With PBEsol, we obtain for CaTl2Br4 (C2/m, no. 12) a direction-averaged hole mass mh (harmonic mean) of 1.029 m_e, a modulus of rigidity (Hill average) of 7.72 GPa, a Hill-averaged Young's modulus of 19.30 GPa, a Poisson's ratio (Voigt–Reuss–Hill average) of 0.250 and a polycrystalline P-wave velocity of 2.054 km s⁻¹.

Calculations on Cd6S5Se (Pmm2) with r2SCAN+D4 yield a direction-averaged hole mass mh (harmonic mean) of 0.382 m_e.

With r2SCAN+rVV10, we obtain for In2ZrN2 (R-3m, no. 166) a direction-averaged hole mass mh (harmonic mean) of 0.146 m_e.

Calculations on BaGa2O4 (Fd-3m) with LMBJ yield a direction-averaged hole mass mh (harmonic mean) of 2.391 m_e.

With r2SCAN+D3(BJ), we obtain for La2InSbTe6 (Cm) a direction-averaged hole mass mh (harmonic mean) of 0.521 m_e.

With AK13, we obtain for Li6PN (P-3m1, no. 164) (2/2 superlattice) a direction-averaged hole mass mh (harmonic mean) of 0.803 m_e.

Calculations on Cd4Zn2SSe5 (P3m1, no. 156) with PBEsol yield a direction-averaged hole mass mh (harmonic mean) of 0.238 m_e, a modulus of rigidity (Hill average) of 17.90 GPa, a Hill-averaged Young's modulus of 48.54 GPa, a single-crystal elastic constant C11 of 79.01 GPa and a single-crystal elastic constant C12 of 44.62 GPa.

Calculations on Ca2CdZn3Se6 (P3m1, no. 156) with LDA+SOC yield a direction-averaged hole mass mh (harmonic mean) of 0.420 m_e.